First-principles data

Formula & Symmetry & System & Method & Result \\
\hline
SnCdSSe & Amm2 & under 6 GPa & WC & N(E) within ~0.2 eV of EF 0.216 states/eV per atom; average band velocity magnitude at EF 4.936 10⁵ m/s \\
CuCoNi2 & F-43m & - & r2SCAN meta-GGA & N(E) within ~0.2 eV of EF 0.820 states/eV per atom; average band velocity magnitude at EF 2.966 10⁵ m/s; DOS spin polarization near EF -63.67 %; maximum local spin moment 1.965 μB \\